crystal & functional & remark & result \\
\hline
the reaction CH3OH* → CH3* + OH* on Mo(110) & optB88-vdW//rev-vdW-DF2 & the same calculation in rev-vdW-DF2 missed its lab check; a lower path, on which other bonds change too, may exist & transition-state energy relative to the adsorbed reactant 1.02 eV; E$_a$,app (from the gas-phase reactant) 0.15 eV \\
CHCCHC(C)CHC(ads) → CCHC(C)CHC(ads) + CH(ads) on Ru(10-11) & r2SCAN+rVV10//rev-vdW-DF2 & the same calculation in rev-vdW-DF2 missed its lab check & transition-state energy relative to the adsorbed reactant 0.63 eV \\